Computed values

With r2SCAN+rVV10, we obtain for CsMnAs (P4/nmm, no. 129) a theoretical minimum vertical gap between the valence and conduction bands of 1.02 eV.

Calculations on TmIr3B2 (P6/mmm) with r2SCAN yield a volume-normalized absorption cross section of a small nanosphere in water (400–700 nm) of 15 μm²/μm³ and a volume-normalized absorption cross section of a small nanosphere in water (700–1350 nm) of 4.8 μm²/μm³.

With r2SCAN, we obtain for YScPdGa (Amm2, no. 38) a principal EFG component V_zz at the Y site of 3.51 ×10²¹ V/m², a η_Q(Y) of 0.16, a principal EFG component V_zz at the Sc site of -1.50 ×10²¹ V/m², a η_Q(Sc) of 0.16, a modulus of the scandium nuclear quadrupole coupling e²Qq/h of 7.96 MHz and a highest Sc NQR frequency of 1.70 MHz.

With r2SCAN, we obtain for SrScAsO (Pmc21, no. 26) a hole effective mass along [010] of 0.52 m_0, an effective hole mass along the crystallographic c axis of 0.81 m_0 and a m*_h,a of 0.93 m_0.

Calculations on Cs3Ga4Al5 (I-4m2, no. 119) with r2SCAN yield a VB1–VB2 splitting of 0.37 eV.

Calculations on Sr3ScV2O9 (P-3m1, no. 164) with r2SCAN+U yield a modulus of the vanadium nuclear quadrupole coupling e²Qq/h of 2.13 MHz and a highest V NQR frequency of 0.454 MHz.

Calculations on NiAg3Al6 (Pnnm, no. 58) with r2SCAN yield an average QTAIM atomic volume of Ni of 25.0 Å³, an average QTAIM atomic volume of Ag of 21.8 Å³ and an average QTAIM atomic volume of Al of 11.7 Å³.

Calculations on TiVSb (I4/mmm, no. 139) with r2SCAN yield a wavelength at the reflectance minimum of 440 nm and a dip reflectance of 39 %.